Calculated properties

[HISS] Ga vacancy near the interface between Al₂O₃ and As-terminated In₀.₅Ga₀.₅As(001), 8.3 Å into the In0.5Ga0.5As from interface 1, the upper As-terminated (001) face of In0.5Ga0.5As against Al2O3, at a site bonded to 4 As, Fermi level at the VBM of In0.5Ga0.5As, against α-Ga (remark: one site in one model; the defect moves or rebonds away from this site; a hybrid's energy for a metal is a doubtful reference; not checked against measurements): formation energy of the defect with charge q = 0 = 3.95 eV
[optB88-vdW//rev-vdW-DF2] SiH3SiH2 adsorbed on Si-terminated TaSi2(10-12) precovered with 9.2 Cl per nm², 1.53 nm² cell (remark: the same calculation in rev-vdW-DF2 missed its lab check on clean surfaces; the surface itself rearranges; the layer rearranges into a higher form than its reference, and a lower one may exist; the layer has a lower arrangement that the search missed; may include a further rebuilding of the surface; the layer is metastable): ΔE_form (ref. SiH₄(g) and H₂(g)) = 0.59 eV
[r2SCAN+rVV10//rev-vdW-DF2] N adatom on Ir(111) with 1.9 MeCp per nm² preadsorbed, surface cell area 1.61 nm² (remark: the same calculation in rev-vdW-DF2 missed its lab check on clean surfaces): ΔE_form (ref. NH₃(g) and H₂(g)) = 0.61 eV
[rev-vdW-DF2] Zr(CH3)Cp adsorbed on Al-terminated D023-ZrAl3(110) (remark: this method missed its lab check): E_form (ref. Zr(s), CH₄(g), H₂(g)) = 3.81 eV
[optB88-vdW//rev-vdW-DF2] HCO on N(CH₃)₂-precovered Mo(321) (3.6 N(CH₃)₂/nm²), surface cell area 1.11 nm² (remark: the same calculation in rev-vdW-DF2 missed its lab check on clean surfaces): ΔEf (vs. CH₄(g), H₂O(g), H₂(g)) = 0.29 eV, coverage-induced change in adsorption energy from the clean surface (positive if weaker) = 0.13 eV
[DFT (r2SCAN)] Cu on Si's site near the interface of pseudomorphic Si0.75Ge0.25 on Si(001), 2.0 Å into the Si0.75Ge0.25 from interface 1, at a site bonded to 4 Si, Fermi level at the VBM of Si0.75Ge0.25, against fcc Cu and Si (remark: one site in one model; not checked against measurements): formation energy of the defect with charge q = 0 = 2.26 eV, formation energy of the defect with charge q = -1 = 2.34 eV, formation energy of the defect with charge q = -2 = 2.86 eV
[HISS] interstitial C near the interface of Al2O3 on 4H-SiC(0001), 3.1 Å into the amorphous Al2O3 from interface 1, the Si face, (0001), of 4H-SiC against Al2O3, bonded to 1 Al + 2 O at charge +2, bonded to 4 Al at charge -4, Fermi level at the VBM of 4H-SiC, against graphite (remark: one site in one model; includes a wider rearrangement of the stack; the defect moves or rebonds away from this site; not converged with the cell's size; its depth differs with its charge; not checked against measurements): formation energy of the defect with charge q = -4 = 12.73 eV
[r2SCAN+rVV10//rev-vdW-DF2] CF₃CCHC(CF₂)O adsorbate on Al/Cu-terminated θ-phase CuAl₂(101) (remark: the same calculation in rev-vdW-DF2 missed its lab check): formation energy relative to H₂O(g), CH₄(g), HF(g) and H₂(g) = 8.66 eV